orthorhombic LiCN(111) surface [Cmcm, #63] | r2SCAN | work function φ: 3.6 eV
tetragonal Al₂Co₄FeZr(112) surface [P4/mmm, #123] | r2SCAN | work function φ: 4.4 eV
tetragonal GaZnFe₂(110) surface [P4/mmm, #123] | r2SCAN | work function φ: 4.1 eV
hexagonal SnTi₂(112̄0) surface [P6₃/mmc, #194] | r2SCAN | work function φ: 4.3 eV
hexagonal NbN(101̄1) surface [P6̄2m, #189] | PBEsol | work function φ: 4.0 eV [expt.: NbN (phase not stated): work function = 3.92 eV]
Mg2V3Mo6N12 [P-31m], (11-24) surface | PBEsol | work function φ: 3.9 eV
orthorhombic AuPtDy(101) surface [Pnma, #62] | r2SCAN | work function φ: 4.3 eV
tetragonal FeNb₂(112) surface [I4/mmm, #139] | r2SCAN | work function φ: 3.6 eV
Cr3Si-type Nb₃Si(211) surface | r2SCAN | work function φ: 3.8 eV
cubic GaFeIr₂(331) surface [Fm3̄m, #225] | r2SCAN | work function φ: 4.8 eV
orthorhombic NiFeGe(100) surface [Cmcm, #63] | r2SCAN | work function φ: 4.8 eV
LiVCoGe [F-43m], (110) surface | r2SCAN | work function φ: 3.0 eV
tetragonal Hf₂SrH₆(001) surface [P4/nmm, #129] | r2SCAN | work function φ: 1.9 eV
cubic Mn₃Si(221) surface [Pm3̄m, #221] | r2SCAN | work function φ: 4.1 eV
hexagonal RhMnGe(101̄3) surface [P6₃/mmc, #194] | r2SCAN | work function φ: 4.2 eV
orthorhombic GaCo₃Zr₃Si₂(121) surface [Pnma, #62] | r2SCAN | work function φ: 4.1 eV
tetragonal Cu₂Mn(110) surface [P4/nmm, #129] | r2SCAN | work function φ: 4.6 eV
tetragonal Fe₄Nb₄TaSi₄(001) surface [I4/m, #87] | r2SCAN | work function φ: 4.2 eV
cubic Ni₈Fe₁₂Mg₃B₆(100) surface [Fm3̄m, #225] | r2SCAN | work function φ: 3.9 eV
monoclinic Pd₁₆Ni₂B₃(010) surface [C2/m, #12] | r2SCAN | work function φ: 4.5 eV
tetragonal MnNb₂(105) surface [I4/mmm, #139], no spin | r2SCAN | work function φ: 4.0 eV
W4Si [I4/m], (210) surface | r2SCAN | work function φ: 4.7 eV
tetragonal ZnPd₂Ni(103) surface [I4/mmm, #139] | r2SCAN | work function φ: 4.3 eV
tetragonal Pd₈Sb(100) surface [I4/mmm, #139] | r2SCAN | work function φ: 4.9 eV